DFT results

Compound, System, Functional, Remark, Result
"otherwise clean Si(001)-2×1, strained by −3.0% in its plane", "reaction SiH2* → SiH* + H* (decomposition of an adsorbed fragment; the group's H moves to a surface Si atom that is two bonds from its site) bridging the two atoms of one dimer (Si and Si), 2.22 nm² cell", transition-state theory on RPBE//r2SCAN+rVV10, r2SCAN+rVV10 missed its lab check on barriers; the path was followed in a higher electronic state, common logarithm of the reaction rate constant over the barrier (s⁻¹) at T = 400 °C 5.8; common logarithm of the reaction rate constant over the barrier (s⁻¹) at T = 600 °C 7.4; common logarithm of the reaction rate constant over the barrier (s⁻¹) at T = 800 °C 8.5; common logarithm of the reaction rate constant over the barrier (s⁻¹) at T = 1000 °C 9.2
amorphous SiO2 with 4.1 OH per nm², "reaction OH* + MeSO3H → O3SMe* + H2O (surface group's replacement), 1.45 nm² cell", transition-state theory on ωB97M-V//r2SCAN+rVV10 with a CCSD(T) cluster correction, not checked against measurements; one patch of a glass that a learned potential made, "log10 k (s⁻¹) for barrier crossing from the adsorbed state, 400 °C 4.1"
"Si0.5Ge0.5(100)-(2×1), with one Cl on each dimer atom", "etch step (*Ge)GeCl3 + Cl(g) → *Ge• + GeCl4(g) (Cl• breaking the last Ge-Ge back bond; once the site has reacted with 2 Cl2), at a site where one Ge atom starts bonded to Cl at 2.17, Cl at 2.17, Cl at 2.18, Ge at 2.57 Å, 1.22 nm² cell", transition-state theory on HSE06-D3(BJ)//r2SCAN+rVV10 with a CCSD(T) cluster correction, this method missed its lab check on barriers; a lower path may exist; includes the strain of a crowded layer; one random arrangement of the alloy; semilocal DFT tends to lower or remove radicals' barriers, "log10 k (k in s⁻¹) at 25 °C, starting from the adsorbed state 1.9"
"Ge(100)-(2×1) slab fully Cl-capped at the dimers, one Cl per dimer atom", "etch step (*Ge)GeCl3 + Cl(g) → *Ge• + GeCl4(g) (Cl• breaking the last Ge-Ge back bond; once the site has reacted with 2 Cl2), 1.28 nm² supercell", transition-state theory on RPBE//r2SCAN+rVV10, r2SCAN+rVV10 missed its lab check on barriers; includes the strain of a crowded layer; semilocal DFT tends to lower or remove radicals' barriers, "log10 k (k in s⁻¹) at 25 °C, starting from the adsorbed state 5.6"
clean β-Si₃N₄(0001) surface, "etch step *NH + HBr(g) → Br (on 1 Si) + *NH-H (HBr splitting its H-Br bond; once the site has reacted with 1 HBr), cell area 1.50 nm²", transition-state theory on HSE06-D3(BJ)//r2SCAN+rVV10, "not checked against measurements; the surface is metastable, as it has a lower form", log₁₀ of the surface reaction rate constant k (s⁻¹) from the adsorbed state at 25 °C 11.7
"otherwise H-covered Si0.75Ge0.25(001)-2×1, strained to the lattice of Si (−1.0%)", "reaction Ge2H6(g) → GeH3* + GeH3* (dissociative adsorption) at the two atoms of one dimer (bare Ge and bare Ge), 2.36 nm² cell", transition-state theory on HSE06-D3(BJ)//r2SCAN+rVV10, r2SCAN+rVV10 missed its lab check on barriers; one random arrangement of the alloy, "log10 k (s⁻¹) for barrier crossing from the adsorbed state, 800 °C 8.4; log10 k (s⁻¹) for barrier crossing from the adsorbed state, 1000 °C 9.0"
"H/GaN(0001), with the reaction site excluded from the H coverage", "reaction AlCH3(g) + NH2* → NH(AlH(CH3))* (insertion in a surface bond) at a surface Ga atom, H coverage of 3/4 monolayer, adjacent Ga-H group, surface supercell of 1.05 nm²", transition-state theory on rev-vdW-DF2//r2SCAN+rVV10, not checked against measurements; a higher saddle may lie on the way; the surface rearranged as it relaxed, "log10 k (s⁻¹) for barrier crossing from the adsorbed state, 700 °C 4.1; log10 k (s⁻¹) for barrier crossing from the adsorbed state, 900 °C 5.6; log10 k (s⁻¹) for barrier crossing from the adsorbed state, 1100 °C 6.7"
"hydrogen-covered Si(001)-(2×1) surface, apart from the reaction site, with one antimony atom directly underneath that site", "reaction Cl* + H* → HCl(g) (recombinative desorption) at the two atoms of one dimer (Si-Cl and Si-H), 2.36 nm² supercell", transition-state theory on r2SCAN+rVV10, this method missed its lab check on barriers, common logarithm of the reaction rate constant over the barrier (s⁻¹) at T = 400 °C -0.9; common logarithm of the reaction rate constant over the barrier (s⁻¹) at T = 600 °C 2.4; common logarithm of the reaction rate constant over the barrier (s⁻¹) at T = 800 °C 4.6; common logarithm of the reaction rate constant over the barrier (s⁻¹) at T = 1000 °C 6.0
"hydroxylated monoclinic HfO2(-111), with 2.3 terminal OH and 2.3 bridging OH per nm²", "reaction O-Hf(NEtMe)3* + O3 → O-Hf(NEtMe)2(NMeCHMe-OOOH)* (oxidant's insertion; following O-H* + Hf(NEtMe)4 → O-Hf(NEtMe)3* + HNEtMe; the grafted Hf is bonded to two O of the surface), 1.31 nm² cell", transition-state theory on rev-vdW-DF2//r2SCAN+rVV10, not checked against measurements; a barrierless path may exist; a higher saddle may lie on the way; a lower path may exist; a spin crossing wasn't calculated; one determinant describes ozone poorly, log10(k/s⁻¹) from an intermediate at 100 °C 2.2; log10(k/s⁻¹) from an intermediate at 200 °C 4.3; log10(k/s⁻¹) from an intermediate at 300 °C 5.7; log10(k/s⁻¹) from an intermediate at 400 °C 6.7